DFT results

SevenNet-l3i5 (machine-learned potential) predicts that VHfO4 (I41md) has a Hill shear modulus of 80.22 GPa, a Hill-averaged Young's modulus of 209.9 GPa, a second-order elastic constant C11 of 396.5 GPa, a second-order elastic constant C12 of 34.32 GPa, a second-order elastic constant C13 of 125.6 GPa and a second-order elastic constant C33 of 278.7 GPa. GW (G₀W₀@PBE) predicts that caesium bromide (Fm-3m) (in the CsCl lattice) has a calculated minimum direct energy gap of 7.040 eV. When unstrained CsBr (Pm-3m) is measured, the band gap is 7.3 eV. GLLB-SC predicts that hafnium(IV) silicate (P-421m) (10 GPa) has an average electron effective mass of 2.21 m0. revPBE+D3(BJ) gives Cd2ZnSeTe2 (P3m1) a second-order elastic constant C13 of 36.64 GPa, a second-order elastic constant C33 of 78.09 GPa, a second-order elastic constant C44 of 8.76 GPa, a Poisson's ratio (Hill) of 0.388, a longitudinal wave velocity of the polycrystalline aggregate of 3.357 km/s and a polycrystalline shear wave velocity of 1.435 km/s. DFT-PBE predicts that Sn2LaTaO6 (C2/m) has a volumetric mass density of 6.785 g/cm3, a nearest-neighbor distance averaged over all atoms of 2.098 angstrom, a lattice constant a of 9.986 angstrom, a cell parameter along the b axis of 5.778 angstrom, a cell parameter along the c axis of 6.641 angstrom and a β (conventional cell) of 123.4 deg. DFT-PBEsol gives manganese monoselenide (P63/mmc) (+0.5% equibiaxial strain in (10-10)) (remark: without LO-TO splitting) a top zone-centre optical mode of 194 cm⁻¹. DFT-PBE gives NbTaLu2O8 (P2) (+2.4% equibiaxial strain in (010)) (remark: doubtful) an orientationally averaged effective hole mass (harmonic average) of 1.657 m0 and a strain energy per atom of 12.40 meV atom⁻¹. PBE+D3(BJ) gives Al5InN5Sb (P3m1) (+1% equibiaxial strain in (0001)) (remark: doubtful) an electronic density of states near the Fermi level (within about 0.4 eV) of 0.135 states/eV per atom.